Calculated properties

Task: estimate the DFT (PBEsol) result for SrAgNiAs2 in No. 119 (+2% biaxial (001) strain at constant perpendicular cell length).
Answer: electronic density of states near the Fermi level (within about 0.2 eV) 0.388 states/eV per atom, strain energy per atom 8.096 meV/atom and average of the two in-plane principal stresses (tension taken as positive) 3.215 GPa

Q: What does hybrid DFT (HSE06) give for Sc2InAl2N5 in No. 15?
A: The calculated band-gap energy is 2.80 eV.

Q: What does r²SCAN+rVV10 give for ZrSi4C3Ge2 in R3m?
A: The electronic density of states near the Fermi level (within about 0.2 eV) is 0.275 states/eV per atom.

Q: What does DFT-LDA give for HfGeO4 in No. 7 (remark: doubtful: it includes the strain energy of another functional's geometry)?
A: The enthalpy of formation is -2.92 eV atom⁻¹.

Q: What does r²SCAN+rVV10 give for InF in No. 225?
A: The calculated density is 5.524 g/cc, the mean distance to the closest neighbouring atom is 2.720 Å, the lattice parameter a is 5.439 Å and the average nearest-neighbor distance at the 6-coordinate In site is 2.720 Å.

Task: estimate the DFT (r2SCAN) result for CuGeSb2S5 in P3m1 (+1% biaxial strain in the (0001) plane).
Answer: calculated band-gap energy 0.00 eV

Task: estimate the WC result for ordered Sn0.5Ge0.5O2 in No. 65 (+2% biaxial (001) strain at constant perpendicular cell length).
Answer: calculated band-gap energy 0.55 eV

Q: What does DFT (PBEsol) give for MnBi in No. 194 (at p = 6 GPa)?
A: The relative volume variation is -7.403 %.

Task: estimate the DFT (PBEsol) result for wurtzite MgO in P63mc.
Answer: calculated direct band gap 3.367 eV
As measured, MgO (Fm-3m) has a band gap of 7.8 eV (direct).

Q: What does LAK give for RuGe in No. 216?
A: The enthalpy of formation is 0.35 eV atom⁻¹.

Task: estimate the DFT (PBE) result for ScGaO3 in No. 161.
Answer: lattice parameter a 5.229 Å, lattice parameter c 13.96 Å, calculated density 4.902 g/cc and mean distance to the closest neighbouring atom 1.980 Å

Task: estimate the HSE06@PBE result for Al2O3 in Pna21 (+4.5% shear strain between [001] and [010]).
Answer: calculated direct band gap 6.688 eV
In the lab, unstrained Al2O3 (α (sapphire), R-3c) shows a band gap of 8.8 eV.